Calculated properties

According to HSE12, a (001)-oriented surface of K₂TlBr₃ (No. 71) (7.0 Å thin film) has an ionization potential of 5.6 eV.
According to HSE06, a (101̄0)-oriented surface of CoAg (No. 164) (9.3 Å thin film) has a work function of 4.4 eV.